[r²SCAN + spin-orbit coupling] orthorhombic Ag2HgSiS4 in Pmn2_1, No. 31, valence-band holes (remark: The undoped crystal's own electrons and holes change the coefficient by 10 μV/K or more up to 10¹⁸ per cm³ at 900 K, and the second set's often at heavier doping and lower temperature too. Those values hang on the gap, and on giving electrons and holes the same relaxation time. r2SCAN usually makes a gap too narrow. HSE06 gives these bands a gap of 1.65 eV): Seebeck coefficient at 300 K and a carrier concentration of 1e+18 cm⁻³ = 504 uV/K, Seebeck coefficient at 300 K and a carrier concentration of 1e+19 cm⁻³ = 309 uV/K, Seebeck coefficient at 300 K and a carrier concentration of 1e+20 cm⁻³ = 135 uV/K, Seebeck coefficient at 300 K and a carrier concentration of 1e+21 cm⁻³ = 54 uV/K
[r2SCAN] rhombohedral AuInO2 in R-3m, No. 166, at 600 K: phonon frequency below which 50% of the heat is carried = 75 cm^-1, phonon frequency below which 90% of the heat is carried = 178 cm^-1
[PBEsol] Co2FeSi in P4/mmm: room-temperature resistivity = 13.0 μΩ-cm
[r²SCAN+U] Mn3Cr3O8 in C2/m, at 300 K: intragranular κ_lat along the a axis (grain size 100 nm) = 11 W m⁻¹ K⁻¹, lattice thermal conductivity along the b axis within a single 100 nm grain = 11 W m⁻¹ K⁻¹, phonon thermal conductivity in the c direction inside one 100 nm grain = 11 W m⁻¹ K⁻¹
[r²SCAN+U] tetragonal Ca3Mn2Si3O12 in I4_1/a, No. 88, at 300 K: phonon thermal conductivity = 2.8 W m⁻¹ K⁻¹, lattice thermal conductivity κl in the absence of isotopic disorder = 2.8 W m⁻¹ K⁻¹, polycrystalline lattice thermal conductivity (100 nm grain size) = 2.3 W m⁻¹ K⁻¹, lattice thermal diffusivity (D_lat) = 1.1 mm²/s, CV = 2.62 MJ/(m³ K), anharmonic phonon linewidth as a percentage of phonon frequency (weighted by heat capacity) = 1.9
[r²SCAN+U] monoclinic AgCr(SO4)2 in C2/m, No. 12: ΔE_hull = 0.0 meV/atom, crystal density = 3.91 g cm⁻³
[HSE06 + spin-orbit coupling] CaTa2O6 in C2/m, electrons: Seebeck coefficient at 300 K and a carrier concentration of 1e+18 cm⁻³ = -569 uV/K, Seebeck coefficient at 300 K and a carrier concentration of 1e+19 cm⁻³ = -372 uV/K, Seebeck coefficient at 300 K and a carrier concentration of 1e+20 cm⁻³ = -187 uV/K, Seebeck coefficient at 300 K and a carrier concentration of 1e+21 cm⁻³ = -87 uV/K
[r²SCAN+rVV10] monoclinic AgAuSe in P2_1, No. 4, at 300 K: median speed of heat-carrying phonons along the highest-κ direction = 0.91 km/s, median τph (heat carriers, highest-κ direction) = 2.8 ps